Simulation summary

## wurtzite-structure AlN containing 25 at.% calcium and 25 at.% hafnium relative to total cations, σ = 0, single SQS configuration, Al24Ca12Hf12N48
r²SCAN+rVV10 results
unit-cell volume per cation site: 25.97 Å³
c/a ratio: 1.506
average internal parameter u: 0.4002

## (10-10) 180° domain wall in wurtzite GaN, IDB*-type zigzag inversion domain boundary
DFT (r2SCAN) results
remark: not checked against measurements
domain wall energy: 322.2 mJ/m²
activation energy per unit area for moving the entire domain wall one step: 550.2 mJ/m²
ΔP between the adjacent domains: 267.2 μC cm⁻²

## aminated m-HfO2(001) surface with 3.8 bridging NH2 and 3.8 bridging OH groups per nm², following uptake of 5.7 HF molecules per nm², simulation cell with a 1.05 nm² cross-section parallel to the surface
r²SCAN+rVV10 results
remark: a rebuilt layer, which a real surface needn't reach; the starting surface has a lower form
mean net atomic charge (Bader) before modification, surface Hf that gains 1 added F neighbors: 2.70 e
mean net atomic charge (Bader) after modification, surface Hf with 1 added F neighbors: 2.75 e
pre-modification average Hf–O back-bond distance (bonds that remain unbroken) at surface Hf sites that bind 1 added F: 2.155 Å
post-modification average Hf–O back-bond distance (unbroken bonds) at surface Hf sites with 1 added F: 2.129 Å

## the gas-phase dissociative electron attachment e⁻ + MgCp → Mg + Cp⁻
CCSD(T)//ωB97X-D3(BJ) results
remark: not checked against measurements
thermochemical threshold at 0 K: 0.18 eV